DFT results

## Na3Ni2CoO6 (C2/m)
r²SCAN+U results
ΔHf: -1.4 eV/atom

## CaHgPb (No. 194)
DFT (r2SCAN) results
total magnetic moment per atom: 0.0 μB per atom

## MnO (No. 194), start: HSE06
spin-polarised G0W0 from HSE06 (with PBE+U's spin-orbit coupling added) results
QP band gap Eg (G0W0/HSE06, with SOC): 2.83 eV
conduction band edge spin splitting (HSE06+G0W0 with SOC): 0.00 eV
HSE06+G0W0+SOC energy of the lowest empty d level relative to the conduction band minimum: 2.91 eV

## Ni2MnGe (No. 59)
DFT (r2SCAN) results
total magnetic moment per atom: 1.1 μB per atom

## Cs2CuRhI6 (Fm-3m)
hybrid DFT (HSE06) results
theoretical bandgap energy: 0.4 eV

## MnRhTe (No. 216)
DFT (PBE) results
volumetric mass density: 8.14 g/cm³
formation energy with respect to competing phases: 91 meV per atom
atomization energy per atom: 4.22 eV/atom
density of states at the Fermi level: 0.50 per eV per atom

## SrGa2Te4 (No. 66)
r²SCAN+rVV10 results
total magnetic moment per atom: 0.0 μB per atom

## RbMnReCl7 (No. 156)
r²SCAN+U results
total magnetic moment per atom: 0.0 μB per atom

## LiAl4 (No. 216)
DFT (r2SCAN) results
volume per atom: 22 A^3/atom

## YC6Te (P3m1)
r²SCAN+rVV10 results
total magnetic moment per atom: 0.0 μB per atom

## LaPt3Si (No. 99)
DFT (r2SCAN) results
total magnetic moment per atom: 0.0 μB per atom

## NiO (Fm-3m), transition: Néel
r²SCAN+U fit to orders, mean field results
T_N^MF (total-energy mapping): 456 K

## BaNi3V2O8(OH)2 (R-3m)
hybrid DFT (HSE06) results
theoretical direct gap Eg^dir: 3.57 eV

## LuVO3 (Pnma)
r²SCAN+U results
volume per atom: 11 A^3/atom

## Cs2K3AgAs2 (No. 194)
r²SCAN+rVV10 results
ΔHf: -0.5 eV/atom

## Rb2TlLuF6 (No. 7)
hybrid DFT (HSE06) results
theoretical bandgap energy: 6.6 eV

## CsIr2BiSb (No. 107)
DFT (r2SCAN) results
volumetric mass density: 9.81 g/cm³
atomization energy per atom: 4.20 eV/atom
density of states at the Fermi level: 0.31 per eV per atom

## AuF3 (No. 140)
r²SCAN+rVV10 results
theoretical bandgap energy: 0.0 eV

## Ti2Mn2AlC3 (No. 194)
DFT (r2SCAN) results
volume per atom: 11 A^3/atom

## CuNiTe2O8 (No. 14)
a study of an altermagnet's splitting in HSE06 (with r²SCAN's k-mesh correction) results
remark: from a coarse k-mesh
HSE06-calculated average altermagnetic (AM) splitting of opposite-spin bands: 0.049 eV

## TlVBr3 (P63/mmc)
r²SCAN+U+rVV10 results
maximum local moment m_max: 2.52 μ_B
saturation magnetization: 0.00 T
energy advantage of parallel spin alignment over the best alternative arrangement: -99 meV per magnetic atom

## Cs2ZrO3 (No. 63)
r²SCAN0 results
volume per atom: 21 A^3/atom

## LiAgCu2O4 (C2/m)
r²SCAN+rVV10 results
volumetric mass density: 6.13 g/cm³
atomization energy per atom: 3.95 eV/atom

## Na2ZrGeSe4 (No. 15)
r²SCAN+rVV10 results
volume per atom: 23 A^3/atom

## RbInGa2 (No. 44)
DFT (r2SCAN) results
volumetric mass density: 5.01 g/cm³
formation energy with respect to competing phases: 15 meV per atom
atomization energy per atom: 2.42 eV/atom

## TaO2F (Pc)
r²SCAN+rVV10 results
volume per atom: 13 A^3/atom

## CeRhGe (Pnma)
DFT (r2SCAN) results
volumetric mass density: 8.96 g/cm³
formation energy with respect to competing phases: 25 meV per atom
atomization energy per atom: 5.38 eV/atom
density of states at the Fermi level: 0.45 per eV per atom

## UAu2Bi2 (No. 194)
DFT (r2SCAN) results
ΔHf: -0.2 eV/atom

## LiAsF6 (No. 225)
DFT (r2SCAN) results
total magnetic moment per atom: 0.0 μB per atom

## Rb3Mn2Br7 (No. 139)
r²SCAN+U+rVV10 results
volumetric mass density: 3.97 g/cm³
formation energy with respect to competing phases: 10 meV per atom

## Cs2WS4 (No. 40)
hybrid DFT (HSE06) results
theoretical bandgap energy: 3.2 eV

## cubic ZnIn2S4 (Fd-3m)
r²SCANh results
total magnetic moment per atom: 0.0 μB per atom